| Formula | Space group | Case | lab value | Theory | Remark | Result |
|---|---|---|---|---|---|---|
| BaSrHf2O6 | No. 123 | +1.6% biaxial strain in the (001) plane | - | PET-MAD-S 1.6 (machine-learned potential) | - | energy relative to the unstrained structure 8.407 meV atom⁻¹; average in-plane stress (tensile positive) 5.699 GPa |
| Ga3PAs2 | No. 119 | on the lattice of Al3PAs2 | - | PBE0 | - | theoretical direct band gap 2.082 eV |
| Ga5AlP6 | No. 8 | -2% uniaxial strain along [010] | - | GFN1-xTB (tight binding) | - | volume per atom 22.1 Å³ per atom |
| HfZrO4 | No. 115 | +2.25% shear strain between [110] and [001] | - | HSE06@PBE | - | theoretical direct band gap 6.359 eV |
| Ca2ZrSnO6 | No. 123 | - | - | rigid-ion Morse (force field) | - | C44 70.59 GPa |
| B3 AlAs | - | +0.75% biaxial strain in the (001) plane | unstrained AlAs (zincblende, F-43m): static permittivity = 10.1 (300 K) | DFT-PBE | - | static dielectric constant ε0 11.7 |
| 2H-AuAlO2 | - | -1% biaxial strain in the (0001) plane | - | DFT-PBEsol | - | volume per atom 11.0 Å³ per atom |
| Zn4S3Te | No. 8 | -3% biaxial strain in the (001) plane | - | HSE06@PBE | - | theoretical bandgap energy 1.63 eV |
| MgMn6Sn6 | No. 191 | - | - | PET-OMat-S (machine-learned potential) | - | formation energy per atom -0.03 eV per atom |
| CuSnO2 | No. 129 | - | - | DFT-PBEsol | - | density of states within about 0.2 eV of the Fermi energy 0.371 states/eV per atom |
| sulvanite-type Cu3TaSe4 | - | +2.4% uniaxial strain along [111] | - | DFT-PBEsol | - | hole effective mass (harmonic mean over directions) 0.600 mₑ; energy relative to the unstrained structure 1.998 meV atom⁻¹; uniaxial stress σ (positive in tension) 1.219 GPa |
| MgCu4O5 | No. 186 | - | - | SevenNet-l3i5 (machine-learned potential) | doubtful: it relaxed to a cell whose proportions differ from the given one's by over 8% | wavenumber of the lowest-lying optical phonon at the Brillouin zone centre (negative if imaginary) 20.84 cm^-1 |
| Sr2HfFeO6 | Fm-3m | -0.8% biaxial strain in the (001) plane | - | DFT-r2SCAN | doubtful | density of states within about 0.2 eV of the Fermi energy 0.384 states/eV per atom; spin polarisation of the electronic states near the Fermi level -100 %; energy relative to the unstrained structure 2.399 meV atom⁻¹ |
| ScGe2SbS5 | - | two-dimensional (2D) nanosheet, -2% biaxial strain in its plane | - | DFT-PBE | doubtful | E_vac − E_VBM 6.26 eV |
| Sb2OSe2 | No. 129 | -3% uniaxial strain along [100] | - | SevenNet-0+D3(BJ) (machine-learned potential) | - | volume per atom 21.9 Å³ per atom |
| Ta2NbN3 | No. 189 | - | - | DFT-r2SCAN | - | volume per atom 11.4 Å³ per atom |
| CdZnW2O8 | No. 3 | - | - | DFT-PBEsol | doubtful | hole effective mass (harmonic mean over directions) 1.058 mₑ |
| MnS | No. 166 | - | MnS (Fm-3m): density = 4 g/cm³ (green form) | DFT-PBE | - | unit-cell edge length a 3.640 Å; c 8.829 Å; crystallographic density Dx 4.278 g/cm3; mean nearest-neighbour distance 2.565 Å; min. Mn–1NN distance 2.565 Å; maximum first-shell bond length around manganese 2.565 Å |
| Mg2ZnO3 | No. 164 | +1% biaxial strain in the (0001) plane | - | rigid-ion Morse (force field) | - | energy relative to the unstrained structure 2.054 meV atom⁻¹; average in-plane stress (tensile positive) 3.456 GPa |
| RhCuAl2 | P4/mmm | +2% biaxial strain in the (001) plane | - | PET-OMAD-S (machine-learned potential) | - | volume per atom 13.1 Å³ per atom |
| WHfO4 | No. 65 | - | - | DFT-PBEsol | - | volume per atom 11.8 Å³ per atom |
| SnP2S6 | - | two-dimensional (2D) nanosheet | - | DFT-PBE | - | theoretical direct band gap 1.458 eV |
| PtPb | P63/mmc | - | - | DFT-PBE | - | theoretical bandgap energy 0.00 eV |
| RuNiCuAl3 | No. 156 | - | - | MACE-MPA-0 (machine-learned potential) | - | volume per atom 12.9 Å³ per atom |